First-principles data

As₃NaSn₂ (#36) by r2SCAN+rVV10 => cell volume per atom 28.8 Å³ per atom
LuO₆Y₃ (#148) by HSE06 => cell volume per atom 14.7 Å³ per atom
Sc3HfN3 (Pm-3m) by r2SCAN => cell volume per atom 13.1 Å³ per atom
CPdTa₂ (#164) by r2SCAN => cell volume per atom 14.3 Å³ per atom
BaNbO₇SrTa (#8) by r2SCAN => cell volume per atom 14.4 Å³ per atom
CdTe₂ (#205) by r2SCAN+rVV10 => cell volume per atom 30.8 Å³ per atom
B₂F₂H₈Hf (#82) by r2SCAN+rVV10 => cell volume per atom 10.6 Å³ per atom
TlAl3(BO3)4 (C2/c) by r2SCAN+rVV10 => cell volume per atom 8.9 Å³ per atom
Hf3Co2Si3 (Cmcm) by r2SCAN => cell volume per atom 15.0 Å³ per atom
LiSc3O4 (I4/mmm) by r2SCAN => cell volume per atom 10.3 Å³ per atom
AlS (#160) by rev-vdW-DF2 => cell volume per atom 21.8 Å³ per atom
Al₃Ba₄N₂O₁₈SiSr₃Y₅ (#6) by r2SCAN => cell volume per atom 13.9 Å³ per atom